Computed values

Task: estimate the WC result for Cu₂B₂STe₃ (#5).
Answer: hole mass (harmonic mean over directions) 0.217 m_e

Task: estimate the r2SCAN result for PtZr₂S₄Se₂ (#12).
Answer: hole mass (harmonic mean over directions) 0.504 m_e

Task: estimate the LDA result for the tungsten molybdenum oxide WMoO₄ (#160).
Answer: hole mass (harmonic mean over directions) 0.442 m_e

Task: estimate the PBEsol result for the strontium gallium thallium sulfide SrGaTlS₄ (#125).
Answer: hole mass (harmonic mean over directions) 0.972 m_e, shear modulus (Hill average) 19.98 GPa, Young's modulus (Hill average) 50.48 GPa, elastic constant C11 56.29 GPa and elastic constant C12 21.54 GPa

Task: estimate the PBEsol result for BaSrLa2F10 (C2) (remark: doubtful).
Answer: hole mass (harmonic mean over directions) 2.514 m_e

Q: What does r2SCAN give for Ga₂Al₂P₂AsSb (#25) (remark: doubtful)?
A: The hole mass (harmonic mean over directions) is 0.338 m_e.

Task: estimate the PBEsol result for the sodium lead sulfide Na₂PbS₂ (#164).
Answer: hole mass (harmonic mean over directions) 0.907 m_e, shear modulus (Hill average) 20.48 GPa, Young's modulus (Hill average) 52.74 GPa, elastic constant C11 68.92 GPa and elastic constant C12 29.97 GPa

Task: estimate the r2SCAN+D3(BJ) result for PoSe₂ (#12) (remark: doubtful).
Answer: hole mass (harmonic mean over directions) 0.183 m_e

Task: estimate the LAK result for RuP4 (C2221).
Answer: hole mass (harmonic mean over directions) 0.444 m_e

Task: estimate the PBEsol result for KLi2Bi (Pmmn).
Answer: hole mass (harmonic mean over directions) 0.155 m_e, shear modulus (Hill average) 10.71 GPa, Young's modulus (Hill average) 26.28 GPa, Poisson's ratio (Hill average) 0.227 and longitudinal speed of sound in a polycrystal 2.807 km/s

Task: estimate the HLE17 result for the lead tungsten oxide PbWO₅ (#8) (remark: doubtful).
Answer: hole mass (harmonic mean over directions) 2.165 m_e

Task: estimate the PBEsol result for BeSr₃N₂O (#123).
Answer: hole mass (harmonic mean over directions) 0.673 m_e, shear modulus (Hill average) 36.36 GPa, Young's modulus (Hill average) 94.96 GPa, elastic constant C11 151.0 GPa and elastic constant C12 43.97 GPa

Task: estimate the mBEEF result for K2Na2HgAs2 (R-3m).
Answer: hole mass (harmonic mean over directions) 1.268 m_e

Task: estimate the r2SCAN result for K₄H₄TeS₃ (#1).
Answer: hole mass (harmonic mean over directions) 1.987 m_e, shear modulus (Hill average) 6.40 GPa, Young's modulus (Hill average) 16.96 GPa, highest zone-centre vibration of the computed cell 4267 cm⁻¹, Poisson's ratio (Hill average) 0.324 and longitudinal speed of sound in a polycrystal 3.296 km/s

Task: estimate the PBEsol result for the zinc indium aluminum oxide ZnInAlO₄ (#74) (remark: doubtful).
Answer: hole mass (harmonic mean over directions) 1.338 m_e

Q: What does r2SCAN give for the rubidium sodium lithium telluride RbNaLi₂Te₂ (#99) (remark: doubtful)?
A: The hole mass (harmonic mean over directions) is 0.818 m_e.

Q: What does PBEsol+D3(BJ) give for Sb2S2Se (R-3m)?
A: The hole mass (harmonic mean over directions) is 0.479 m_e.

Q: What does LDA give for CdSnCl6 (R-3) (remark: doubtful)?
A: The hole mass (harmonic mean over directions) is 2.285 m_e.

Q: What does r2SCAN give for BaSrNI (#164) (remark: doubtful)?
A: The hole mass (harmonic mean over directions) is 3.876 m_e.

Q: What does PBEsol+D3(BJ) give for Sb4SSe3Te2 (R3m)?
A: The hole mass (harmonic mean over directions) is 1.102 m_e.

Task: estimate the AM05 result for Ca2SiO4 (Pbam).
Answer: hole mass (harmonic mean over directions) 1.892 m_e

Task: estimate the BEEF-vdW result for Pb2NiF6 (P-3).
Answer: hole mass (harmonic mean over directions) 5.571 m_e, shear modulus (Hill average) 21.35 GPa, Young's modulus (Hill average) 55.65 GPa, elastic constant C11 87.00 GPa, elastic constant C12 36.97 GPa and elastic constant C13 29.76 GPa

Task: estimate the optB88-vdW result for Au₂RbKCs₂P₂ (#6).
Answer: hole mass (harmonic mean over directions) 1.300 m_e and energy of mixing from CsRbAuP and CsKAuP in the P21/m structure 1.353 meV/atom

Task: estimate the PBEsol result for the yttrium aluminum oxide YAlO₃ (#148).
Answer: hole mass (harmonic mean over directions) 1.659 m_e, shear modulus (Hill average) 69.71 GPa, Young's modulus (Hill average) 185.0 GPa, elastic constant C11 302.9 GPa and elastic constant C12 158.6 GPa